DFT results

When TaRuTe4 (space group P2/m, No. 10) is calculated with DFT (LDA) (remark: doubtful: it includes the strain energy of another functional's geometry), the formation energy is -0.15 eV per atom.